| compound | system | functional | remark | mean bond distance of the stretching bonds [Å] |
|---|---|---|---|---|
| Q³ α-cristobalite SiO2(101) surface (4.9 SiOH nm⁻²) | band of the O-H stretch of OH bonded to Si (one mode per cell) at the reacting site after the step Hf-O-H* + ZnEt2 → Hf-O-ZnEt* + C2H6 (earlier: HfCl4 binds at O-H and loses Cl as HCl, then H2O replaces the grafted group's Cl with OH, releasing HCl (three times)), 1.6 nm² cell | PBEsol | another conformer than in r2SCAN+rVV10; the product may have lower forms | 0.978 |